{"compound": "amorphous phase of InGaZnO4 (3 K/ps quench)", "system": "O atom (bonded to 3 Ga; 2.48 Å from the defect) at interstitial H (charge -1; as H on metal; nearest metals Zn at 1.6 Å, Ga at 2.0 Å, Zn at 2.2 Å, Zn at 2.8 Å and Ga at 2.9 Å)", "method": "HSE06 on r2SCAN geometries", "remark": "such values missed their lab check; a learned potential made the glass; usually not the lowest form at this charge", "quadrupole coupling C_Q of ¹⁷O [MHz]": 6.49}